DFT results

baddeleyite (ZrO₂), vacancy on the oxygen sublattice (V_O), charge -1, spin 1/2, on the O site with 4 Zr at a mean 2.21 Å, about C1 symmetry, nucleus: Zr with 7 O at 2.05 to 2.29 Å, 5.81 Å from the atom with the most spin by DD-PBE0 on HSE06 geometries (remark: hardly checked against measurements for such a metal; much of the isotropic part may be the PAW potential's error; the isotropic part is numerically unsure by about 3 MHz; the orbital term is left out, and may be large; the isotropic part lacks core polarization) -> isotropic ⁹¹Zr HFCC -9.98 MHz